| formula | theory | remark | activation energy from the adsorbed reactant [eV] |
|---|---|---|---|
| dissociation of adsorbed AlHF<sub>2</sub> into adsorbed AlF<sub>2</sub> and H on Mo(110) | optB88-vdW//rev-vdW-DF2 | the same calculation in rev-vdW-DF2 missed its lab check; a bond is so stretched that an adsorbate may be little more than its pieces | 0.03 |
| cyclo[C(C(C)(CH<sub>3</sub>))CHCC(C)CHCH]* → cyclo[C(C(C)(CH<sub>2</sub>))CHCC(C)CHCH]* + H* on Ru(10-11) | rev-vdW-DF2 | this method missed its lab check | 0.83 |